Crystal  Symmetry  System  Functional  Principal ¹⁷O hyperfine value (smallest in size) [MHz]  Principal ¹⁷O hyperfine value (middle in size) [MHz]  Principal ¹⁷O hyperfine value (largest in size) [MHz]  Core-polarization part of the isotropic ¹⁷O hyperfine coupling [MHz]
monoclinic HfO2  P21/c  Nb on Hf's site next to interstitial F, charge +1, spin 1/2, about C1 symmetry, nucleus: O with 1 F at 2.09 Å, 3 Hf at 2.18 to 2.23 Å and 1 O at 2.23 Å, with the most spin  HSE06  51.0  51.3  -297  99.6